Compound & Symmetry & System & Method & Remark & Highest zone-center phonon [cm⁻¹] \\
\hline
Zr3NbPd2 & P4/mmm, tetragonal & - & MACE-MPA-0 (machine-learned potential) & without LO-TO splitting & 185 \\
LaTiBiO6 & P312, trigonal & - & SevenNet-l3i5 (machine-learned potential) & without LO-TO splitting & 611 \\
Sn3PbSi & R3m, rhombohedral & fixed Sn3GeSi cell & SevenNet-l3i5 (machine-learned potential) & without LO-TO splitting & 329 \\
Cs2Li4AsSb & Pmm2, orthorhombic & - & r2SCAN+D4 & without LO-TO splitting & 440 \\
Sr2PtAl & R3m, rhombohedral & +2% strain along the [11-20] axis, no transverse cell relaxation & MACE-MPA-0 (machine-learned potential) & without LO-TO splitting & 262 \\
HgZn2S3 & P6_3mc, hexagonal & - & PBEsol & without LO-TO splitting & 337 \\
SrZnO2 & Pnma & at 12 GPa & r2SCAN & without LO-TO splitting & 631 \\
ZrRuZn2 & P4/mmm, tetragonal & - & PBEsol & without LO-TO splitting & 246 \\
ScGaAl2N4 & Cmmm, orthorhombic & +0.75% strain applied along the [100] axis & HSE06 & without LO-TO splitting & 770 \\
SnB2TiO6 & R-3, rhombohedral & (11-20)-plane biaxial strain: +0.8% & r2SCAN & without LO-TO splitting & 1218 \\
TiMoP2 & P-3m1 & - & HISS & without LO-TO splitting & 438 \\
Zn2STe & P3m1, trigonal & (11-20)-plane biaxial strain: +1.2% & Stillinger-Weber (force field) & without LO-TO splitting & 431 \\